Calculated properties

At the r2SCAN level, the neutral point defect Rh_Al in Mg-Rh-Al compound Mg2Rh2Al (P4/mbm) (pure-element reservoirs, 40-atom supercell) shows an E_form of 2.4 eV. According to HSE06, the neutral point defect Vac_Pd (site 1 of 5) in Cr-Pd-Ga compound CrPd14Ga (P4/mmm) (pure-element reservoirs, 32-atom supercell) (remark: doubtful: it includes the strain energy of another functional's geometry) has an E_form of 1.3 eV. According to PET-MAD-S 1.6 (machine-learned potential), the neutral point defect Vac_In (site 2 of 2) in Ag-In-Bi compound Ag15In4Bi (P4/mmm) (pure-element reservoirs, 40-atom supercell) has an E_form of 1.1 eV. At the MACE-MPA-0 (machine-learned potential) level, a neutral He interstitial in MgZnO2 (P3m1) (36-atom cell, from the pure elements) shows an E_form of 0.5 eV. At the r2SCAN level, the neutral point defect Vac_Si in Ge5Si2 (Imma) (28-atom supercell, Si-rich conditions) (remark: doubtful: a label or description may not fit the structure that was computed) shows an E_form of 2.7 eV. At the r2SCAN level, the neutral point defect Vac_In (next to 4 P) in In3Al2NP4 (Cm) (pure-element reservoirs, 30-atom supercell) shows an E_form of 4.3 eV. At the PET-MAD-S 1.6 (machine-learned potential) level, a neutral Pt vacancy (site 1 of 3) in La4Pt3Cu (Pmm2) (32-atom cell, from the pure elements) shows an E_form of 2.5 eV. According to r2SCAN, the neutral point defect Ti_Zr in ordered Zr0.5Ti1.5N (Amm2) (pure-element reservoirs, 24-atom supercell) has an E_form of -0.1 eV. According to PBEsol, the neutral point defect Vac_Ru in calcium ruthenium phosphide (CaRu2P2) (I4/mmm) (pure-element reservoirs, 25-atom supercell) has an E_form of 2.0 eV. According to PBEsol, the neutral point defect P_Sb (site 1 of 3) in Ga8PAs4Sb3 (Cm) (pure-element reservoirs, 32-atom supercell) has an E_form of -0.5 eV. At the PBEsol level, the neutral point defect Vac_Au (site 3 of 7) in Au-In-Bi compound Au12In3Bi (Amm2) (pure-element reservoirs, 32-atom supercell) shows an E_form of 0.3 eV. According to optB88-vdW, the neutral point defect Vac_Ru in Sr-Ru-Sn compound Sr3Ru4Sn4 (I-42m) (pure-element reservoirs, 33-atom supercell) (remark: doubtful: it includes the strain energy of another functional's geometry) has an E_form of 0.6 eV. According to LDA, the neutral point defect Vac_Nb (next to 4 Nb and 4 Ti) in Ti-Nb compound TiNb3 (Fm-3m) (32-atom supercell, Ti-rich conditions) (remark: doubtful: it includes the strain energy of another functional's geometry) has an E_form of 2.8 eV. According to PBEsol, the neutral point defect Va_Ta (site 2 of 2) in tantalum niobium vanadium nitride (Ta2NbV3N6) (P-6) (pure-element reservoirs, 36-atom supercell) has an E_form of 5.1 eV. According to GAM, the neutral point defect Vac_Se (6-fold site) in a sheet of Bi2SSe2 (pure-element reservoirs, 35-atom supercell) (remark: doubtful: it includes the strain energy of another functional's geometry) has an E_form of 1.2 eV. At the r2SCAN level, the neutral point defect Vac_Li in LiCNS (Pnma) (pure-element reservoirs, 32-atom supercell) shows an E_form of 3.9 eV.